Simulation summary

Q: What does rev-vdW-DF2 give for Hf(NH3)I2(ads) → Hf(NH3)I(ads) + I(ads) on HfN(100) with mixed Hf/N termination?
A: The Hf-I bond length in the transition state (breaking bond) is 4.01 angstrom, the imaginary frequency of the transition state (magnitude, rigid slab) is 58 cm-1, the net Bader charge of the adsorbate at the transition state is -0.44 e and the ZPE difference between transition state and initial state is -0.02 eV.

Q: What does rev-vdW-DF2 give for the decomposition of adsorbed HfI4 to adsorbed HfI3 and adsorbed I on silicon-terminated HfSi(210) (indexed with b < c < a)?
A: The Hf-I bond length in the transition state (breaking bond) is 3.47 angstrom, the imaginary frequency of the transition state (magnitude, rigid slab) is 20 cm-1, the net Bader charge of the adsorbate at the transition state is -0.61 e and the ZPE difference between transition state and initial state is 0.00 eV.